| formula | symmetry | system | functional | remark | result |
|---|---|---|---|---|---|
| wurtzite GaN co-doped with Li (8.33% of cation sites) and Si (16.7% of cation sites) | - | σ = 0, monodomain, single SQS configuration, Ga$_{36}$Si$_{8}$Li$_{4}$N$_{48}$ | HSE | the same calculation in r2SCAN+rVV10 missed its lab check | piezoelectric constant d33 2.6 pm/V; piezoelectric constant d31 -1.3 pm/V; piezoelectric constant d15 -2.7 pm/V; piezoelectric constant d33,f of a clamped film (along c) 2.02 pm/V |
| amorphous InGaZnO$_{4}$ generated with a cooling rate of 270 K/ps | - | O atom (bonded to 1 In, 2 Ga and 1 Zn; 3.82 Å from the defect) at interstitial H (charge -1; as H on metal; nearest metals Zn at 1.7 Å, In at 1.8 Å, Ga at 2.5 Å, Zn at 3.3 Å and Zn at 3.3 Å) | LAK on r2SCAN geometries | such values missed their lab check; a learned potential made the glass; usually not the lowest form at this charge | quadrupole coupling C_Q of ¹⁷O 2.03 MHz |
| the reaction Ir(CH2CHCCH2)* → Ir* + CH2CHCCH2* on Ir(211) | - | - | harmonic transition-state theory on r2SCAN+rVV10//rev-vdW-DF2 | the same calculation in rev-vdW-DF2 missed its lab check on barriers; the saddle is mainly another motion than the bond's breaking | log10 of the forward rate constant in s⁻¹ (200 °C) 2.3; log10 of the forward rate constant in s⁻¹ (300 °C) 4.2; log10 of the forward rate constant in s⁻¹ (400 °C) 5.6; log10 of the backward rate constant in s⁻¹ (300 °C, per site at unit coverages) 4.8 |
| BN | F-43m | F on N's site, charge +2, no free-carrier scattering | HSE06 (partly with r2SCAN force constants) + T-matrix and Boltzmann transport | the same calculation in r2SCAN missed its lab check on dopants that give free carriers; the defect's scattering is probably a little low | lattice thermal conductivity at 300 K (1e17 defects/cm³) 903 W/(m K); lattice thermal conductivity at 300 K (1e18 defects/cm³) 886 W/(m K); lattice thermal conductivity at 300 K (1e19 defects/cm³) 788 W/(m K); lattice thermal conductivity at 300 K (1e20 defects/cm³) 459 W/(m K); lattice thermal conductivity at 300 K (1e21 defects/cm³) 153 W/(m K) |
| O-vacancy defect near the interface of an amorphous HfO$_{2}$ film on amorphous InGaZnO$_{4}$ | - | 6.4 Å from interface 1 in a-InGaZnO$_{4}$, coordinated by 1 Ga, 2 In and 1 Zn, E$_{F}$ at the a-InGaZnO$_{4}$ VBM, chemical potential referenced to O$_{2}$ molecules | HISS | one site in one model; not checked against measurements | formation energy (charge +1) 2.02 eV; formation energy (charge 0) 4.59 eV |
| Cu$_{2}$O(100) model of the Cu native oxide, with 5.6 bridging OH sites per nm² | - | reaction O-H* + MoCl5 → O-MoCl4* + HCl at a full inhibitor layer of bis(dimethylamino)dimethylsilane (bound by SiMe2(NMe2)2 + H* → SiC4H12N* + C2H7N; 1.4 per nm²), less one molecule per cell,, 1.43 nm² periodic slab, gas held at 10 Pa | transition-state theory on rev-vdW-DF2//r2SCAN+rVV10 | not checked against measurements; with estimated vibrations | Arrhenius activation energy of the reaction from the adsorbed state (400 °C) 0.52 eV; log10 of the rate constant of the reaction from the adsorbed state in s⁻¹ (400 °C) 9.3; log10 of the reverse rate constant in s⁻¹ (400 °C) 9.8; log10 of the reaction probability per collision (400 °C) 0.0 |
| gas-phase reaction SiMe3(iPr) → SiMe3 + iPr | - | - | a collision-limit estimate on ωB97M-V//PBE0-D3(BJ) | not checked against measurements | log10 of an upper bound on the high-pressure rate constant in s⁻¹ (200 °C) -19.9; log10 of an upper bound on the high-pressure rate constant in s⁻¹ (300 °C) -13.0; log10 of an upper bound on the high-pressure rate constant in s⁻¹ (400 °C) -8.1 |
| sinoite (Si$_{2}$ON$_{2}$) | - | F substituting for O (F$_\text{O}$) | r²SCAN | this charge state isn't settled | distance from the F atom to its nearest neighbour, Si (charge -2) 1.79 Å; displacement of the F atom from the lattice site (charge -2) 1.59 Å |
| amorphous In-Zn oxide (In:Zn = 1:3) | - | O atom (bonded to 2 In and 2 Zn; to 3 In and 1 Zn without the defect; 2.83 Å from the defect) at an O vacancy (charge +2; the missing O was bonded to 2 In and 2 Zn; nearest metals In at 1.6 Å, Zn at 2.8 Å, In at 2.8 Å, Zn at 3.2 Å and Zn at 3.2 Å) | r²SCAN | not checked against measurements; a learned potential made the glass; includes a lasting rearrangement of the glass; without the cell's charged background, about 0.2 eV higher per unit of positive charge; with the core hole its sign may differ | initial-state O 1s binding-energy shift (relative to its element's mean in the defect-free film) 0.13 eV; initial-state O 1s binding-energy shift (relative to the same atom without the defect) 0.17 eV |
| (11-22)[1-100] symmetric tilt grain boundary in AlB2-type TiB2 | - | - | LAK + Landauer transport | the same calculation in r2SCAN missed its lab check on pure metals' clean boundaries | specific resistance 4.05 fΩ m²; mean electron reflection probability 57.7 %; Landauer conductance per area 0.1425 ×10¹⁵ S/m² |
| amorphous HfO$_{2}$ surface with an OH density of 6.7 nm⁻² | - | reaction O-H* + HfCp(NMe2)3 → O-Hf(C5H5)(NMe2)2* + HNMe2 (HfCp(NMe2)3 = (cyclopentadienyl)tris(dimethylamido)hafnium) at a full inhibitor layer of methanesulfonic acid (bound by MeSO3H + OH* → CH3SO3* + H2O; 4.2 per nm²), less one molecule per cell,, 1.19 nm² periodic slab, gas held at 10 Pa | transition-state theory on HSE06-D3(BJ)//r2SCAN+rVV10 | not checked against measurements; a spectator ligand has slipped on or left its metal; an unconfirmed saddle; one patch of a glass that a learned potential made; the reference layer relaxed to a lower form; with estimated vibrations | Arrhenius activation energy of the reaction from the adsorbed state (250 °C) 1.63 eV; log10 of the rate constant of the reaction from the adsorbed state in s⁻¹ (250 °C) -7.6; log10 of the reaction probability per collision (250 °C) -18.9 |
| pseudomorphic Mo on Ta(110) | - | 1 monolayer | r2SCAN+rVV10 | - | work function 4.53 eV; shortest distance from the first layer to substrate Ta 2.64 Å; Bader charge per atom of the first layer -0.30 e; magnitude of the top layer's Hirshfeld spin moment per atom 0.00 μB; top layer's d-band centre relative to the Fermi level 0.21 eV |